At the GGA-PBEsol level, iron at the aluminum position (FeAl) (site 2 of 2) in Al$_{4}$Zr$_{2}$C$_{5}$ (space group R$\bar{3}$m) (1 in 12) shows a substitution energy of 1.3 eV.
According to r²SCAN+rVV10, Ir substituting for Cu in Cu3N (space group Pm-3m) (1 in 24) has a substitution energy of 1.8 eV.